First-principles data

zinc blende BAs, point defect Y_B by HSE06 hybrid DFT (remark: this charge state isn't settled) => distance from the Y atom to its nearest neighbour, As (charge +2) 2.49 Å, displacement of the Y atom from the lattice site (charge +2) 0.93 Å, distance from the Y atom to its nearest neighbour, As (charge +1) 2.51 Å, displacement of the Y atom from the lattice site (charge +1) 0.90 Å, distance from the Y atom to its nearest neighbour, As (charge 0) 2.45 Å, displacement of the Y atom from the lattice site (charge 0) 1.07 Å
zinc-blende GaAs (space group F-43m), Y on Ga's site by r2SCAN meta-GGA => distance from the Y atom to its nearest neighbour, As (charge 0) 2.68 Å, displacement of the Y atom from the lattice site (charge 0) 0.31 Å